Task: estimate the MACE-MPA-0 (machine-learned potential) result for tetragonal LaRuP (P4/nmm) (remark: doubtful: it relaxed to a cell whose proportions differ from the given one's by over 8%).
Answer: lowest ω_opt(Γ) (< 0 if imaginary) 65.46 1/cm

Task: estimate the PBEsol result for tetragonal BaMgAgGe₂ (I4̄m2).
Answer: cell volume per atom 22.9 A^3/atom

Task: estimate the LDA result for hexagonal TlGaSSe (P6₃mc) (remark: without LO-TO splitting).
Answer: highest-frequency Γ mode without LO–TO splitting 302 1/cm

Q: What does PET-OMat-S+D3(BJ) (machine-learned potential) give for rock-salt quicklime (biaxially strained by -2% in the (110) plane)?
A: The lowest ω_opt(Γ) (< 0 if imaginary) is 274.7 1/cm.

Task: estimate the PBEsol result for rhombohedral Mg₄SiGe (R3̄m).
Answer: bulk modulus B0 55 GPa

Q: What does rMS-RPBEl give for hexagonal Pt₂B (P6₃/mmc)?
A: The calculated band-gap energy is 0.00 eV.

Task: estimate the r2SCAN+D3(BJ) result for Ag2SrSnCl6 (R3).
Answer: calculated band-gap energy 3.42 eV

Q: What does SevenNet-0 (machine-learned potential) give for tetragonal K₃O₄F (I4/mmm)?
A: The cell volume per atom is 18.8 A^3/atom.

Task: estimate the PET-OMat-S (machine-learned potential) result for cubic AuGeSb (P2₁3) (with the lattice vectors of AuSnSb).
Answer: lowest ω_opt(Γ) (< 0 if imaginary) 41.16 1/cm

Task: estimate the HSE12s result for orthorhombic La₂InGa₃Al₄ (Amm2) (+1.6% axial strain in the [001] direction).
Answer: near-Fermi-level density of states (DOS, window half-width ≈ 0.2 eV) 0.441 states/eV per atom, total energy per atom referenced to zero strain 1.309 meV atom⁻¹ and σ (uniaxial, tension positive) 1.126 GPa

Q: What does PET-OMat-S (machine-learned potential) give for cubic MgZrPdZn (F4̄3m)?
A: The speed of sound (longitudinal, polycrystalline) is 4.817 km s⁻¹, the polycrystalline transverse sound velocity is 2.459 km s⁻¹ and the Debye temperature from elastic wave velocities is 315.3 K.

Task: estimate the PBEsol result for trigonal Nb₆CN₅ (P3̄1m).
Answer: electron-phonon resistivity at 300 K 18.8 μΩ-cm